First-principles data

At the rev-vdW-DF2 level, substitutional In at a lattice site 2.3 Å below the stepped Ru(10-15) surface (remark: this method missed its lab check on pure metals) shows a substitutional impurity formation energy (μ_In set by gaseous InH3 minus 3/2 H2, μ_Ru by bulk solid Ru) of -1.14 eV and an energy of segregation from the corresponding site 3.9 Å deep to this site (negative if favorable) of 0.00 eV.

According to r²SCAN+rVV10 on rescaled rev-vdW-DF2 geometries, substitutional Sb at the Ni site 4.0 Å below the Ni/Si-terminated NiSi(111) surface (axis convention b < a < c) (remark: the same calculation in rev-vdW-DF2 missed its lab check on pure metals; metastable, as a structure with a displaced host atom lies over 1 eV lower) has a ΔE for host + SbH3(g) → host with Sb replacing one Ni + 3/2 H2(g) + Ni(s, ferromagnetic) of 3.21 eV.

According to rev-vdW-DF2, N_Ti defect at a depth of 4.5 Å in Si-terminated C49-TiSi2(021) (axes a < c < b, N relaxes off the site) (remark: this method missed its lab check on pure metals; the real surface would probably be partly covered by its own adatoms) has a substitutional impurity formation energy (μ_N set by gaseous NH3 minus 3/2 H2, μ_Ti by bulk solid Ti) of 3.70 eV.

At the BEEF-vdW on rescaled rev-vdW-DF2 geometries level, substitutional Cl at the Mo site 2.3 Å below the Mo/Si-terminated (110) surface of tetragonal MoSi2 (Cl does not stay on-site when relaxed) (remark: the same calculation in rev-vdW-DF2 missed its lab check on pure metals; a host atom moved far off its site; metastable, as a structure with a displaced host atom lies over 1 eV lower) shows a substitution energy of Cl for Mo (Cl referenced to gas-phase HCl minus ½ H2, Mo to solid Mo) of 6.88 eV and an energy of segregation from the corresponding site 4.6 Å deep to this site (negative if favorable) of -0.38 eV.

At the r²SCAN+rVV10 on rescaled rev-vdW-DF2 geometries level, substitutional Ta at a lattice site 4.0 Å below the stepped Mo(321) surface (remark: the same calculation in rev-vdW-DF2 missed its lab check on pure metals) shows an energy to replace one molybdenum atom with tantalum using the elemental solids as reservoirs of -0.54 eV.

According to RPBE on rescaled rev-vdW-DF2 geometries, one Zn atom in Rh(110) (substitutional site, top surface layer) (remark: the same calculation in rev-vdW-DF2 missed its lab check on pure metals) has an energy to replace one rhodium atom with zinc using the elemental solids as reservoirs of -1.23 eV and an energy of segregation from the corresponding site 5.2 Å deep to this site (negative if favorable) of -0.72 eV.

At the r²SCAN+rVV10 on rescaled rev-vdW-DF2 geometries level, Ga in place of one Ir atom 1.8 Å below the Ir(100) surface (remark: the same calculation in rev-vdW-DF2 missed its lab check on pure metals; the real surface reconstructs, unlike this one) shows a substitutional impurity formation energy (μ_Ga set by gaseous GaH3 minus 3/2 H2, μ_Ir by bulk solid Ir) of -2.03 eV and an energy of segregation from the corresponding site 3.8 Å deep to this site (negative if favorable) of -0.09 eV.

According to RPBE on rescaled rev-vdW-DF2 geometries, Si-terminated MnP-type RhSi(011) with Ru substituted for one Rh atom 3.3 Å below the surface (axis convention b < a < c) (remark: the same calculation in rev-vdW-DF2 missed its lab check on pure metals) has an energy to replace one rhodium atom with ruthenium using the elemental solids as reservoirs of 0.58 eV.

According to rev-vdW-DF2, Mo substituting for one Cu atom at a depth of 4.1 Å in Cu(111) (remark: this method missed its lab check on pure metals) has an energy to replace one copper atom with molybdenum using the elemental solids as reservoirs of 1.85 eV.

At the BEEF-vdW on rescaled rev-vdW-DF2 geometries level, F substituting for one Pd atom at a depth of 4.5 Å in Pd(111) (remark: the same calculation in rev-vdW-DF2 missed its lab check on pure metals) shows a substitution energy of F for Pd (F referenced to gas-phase HF minus ½ H2, Pd to solid Pd) of 2.50 eV.